First-principles data

Q: What does r²SCAN give for Li12Pa3WSe16 (P1)?
A: The density is 5.35 g/cm³, the energy above competing phases is 41 meV/atom and the cohesive energy is 4.06 eV/atom.

Q: What does r2SCAN+rVV10 give for orthorhombic BiNbO4 (100)?
A: The surface energy is 0.98 J/m².

Task: estimate the r2SCAN+rVV10 result for InTi (P4/mmm, No. 123).
Answer: density 7.15 g/cm³, energy above competing phases -36 meV/atom, cohesive energy 4.06 eV/atom and states at Fermi level 0.72 per eV per atom

Task: estimate the r²SCAN result for Cu5S4 (01-11) (P3m1, No. 156).
Answer: surface energy 0.33 J/m²

Q: What does r²SCAN give for L12 Mn3Sb (Pm-3m, No. 221)?
A: The density is 7.28 g/cm³, the energy above competing phases is 60 meV/atom, the cohesive energy is 3.13 eV/atom and the states at Fermi level is 0.76 per eV per atom.

Task: estimate the the study of doping limits (r2SCAN+rVV10, against HSE06's band edges) result for Ga2SSe (P-3m1, No. 164).
Answer: p-type doping limit above the valence-band top -0.55 eV

Task: estimate the HSE result for GaNSr2 (Pnma, No. 62).
Answer: magnetic moment 0.00 μB per atom

Q: What does r²SCAN give for an isolated Ca impurity in Al2N3Ti5 (R-3m, No. 166)?
A: The heat of solution of Ca is 1.72 eV, the heat of solution of Ca at saturation is 2.00 eV and the change of volume by one atom of Ca is 8.5 Å³.